Calculated properties

Formula	Space group	Method	Bulk modulus K [GPa]	observed
monoclinic Na$_3$NbO$_4$	P2/c	DFT (r2SCAN)	78	-
rhombohedral Ga$_3$Li$_2$Ni$_2$	R3m	DFT (r2SCAN)	90	-
tetragonal AgAlSiTe$_4$	I$\bar{4}$	r²SCAN+rVV10	33	-
hexagonal N$_3$SrZr$_2$	P6$_3$mc	DFT (r2SCAN)	186	-
monoclinic Al$_3$CrMoSi	Pc	DFT (PBEsol)	141	-
triclinic B$_8$C$_8$Nd$_7$S$_2$SeTe$_2$	P1	r²SCAN+rVV10	117	-
Nb5ZnGa3	P63/mcm	DFT (r2SCAN)	171	-
Al3SbBr6	P63	r²SCAN+rVV10	10	-
monoclinic Al$_4$GeO$_8$	C2/m	DFT (r2SCAN)	193	-
tetragonal CaGe$_3$Ir	I4mm	DFT (r2SCAN)	99	-
rhombohedral HfO$_3$Pb	R3c	r²SCAN+rVV10	118	HfO3Pb (orthorhombic perovskite, Pbam): bulk modulus = 142 GPa
Ti2Nb4Cd4Al2C3	R-3m	r²SCAN+rVV10	132	-
orthorhombic KSSe$_3$Zr$_2$	Cmcm	r²SCAN+rVV10	32	-
orthorhombic Ga$_2$W	Cmcm	DFT (r2SCAN)	179	-